DFT results

Compound; Symmetry; System; Theory; Remark; Result
Ta2Nb4S15; Cm; -; SevenNet-l3i5 (machine-learned potential); -; lowest optical-branch frequency at the BZ center (negative for an imaginary mode) 40.56 1/cm
W2VSi3; Cm; -; PET-OMAD-S (machine-learned potential); without LO-TO splitting; highest phonon wavenumber at q = 0 (without LO–TO splitting) 446 1/cm
WMoS4; -; sheet, +1% biaxial strain in its plane; DFT-LDA; -; "ΔE vs. the undeformed cell 3.251 meV per atom; mean normal membrane stress (tension positive) 1.796 N/m"
Tl4Au6S5; P31m; -; PW91; doubtful; reciprocal of the direction-averaged inverse hole effective mass 2.083 m₀
Ta5VC6; P-3m1; +1.5% uniaxial strain along [11-20]; GGA-PBE; -; mean atomic volume 11.0 Å³ per atom
VAl; P-6m2; +1.5% biaxial strain in the (0001) plane; GGA-PBEsol; -; strain perpendicular to the (0001) plane -0.634 %
CoZn; P-6m2; +1.5% biaxial strain in the (0001) plane; CHGNet 0.3.0 (machine-learned potential); -; lowest optical-branch frequency at the BZ center (negative for an imaginary mode) 126.4 1/cm
ordered LiTa0.5Nb0.5O3; C2; +1.5% uniaxial strain along [010]; WC; -; mean atomic volume 12.0 Å³ per atom
ZrSn3S8; R-3m; +3% biaxial strain in the (0001) plane; GGA-PBEsol; -; "ΔE vs. the undeformed cell 10.20 meV per atom; mean in-plane stress σ∥ (positive = tensile) 2.412 GPa"
ordered W0.75Mo0.25Se1.5Te0.5; Pmm2; +5.4% shear strain between [010] and [001]; PBE+D3(BJ); -; theoretical energy gap 0.75 eV
CaHg3; Pm-3m; -; r²SCAN; -; "ρ 10.55 g/cm3; mean nearest-neighbour distance 3.293 angstrom; cell parameter a 4.657 angstrom; mean bond length between the Ca site and its 12 nearest neighbours 3.293 angstrom"
ordered MoS1.5Se0.5; -; freestanding sheet, +0.5% biaxial strain in its plane; DFT-LDA; doubtful; E_vac − E_VBM 5.82 eV